When Cu₂AlSb (Pmn2₁, no. 31) (+3% [001] uniaxial strain) is calculated with PET-OMat-S (machine-learned potential), the strain energy is 4.154 meV/atom and the uniaxial stress (+ tensile, − compressive) is 2.413 GPa.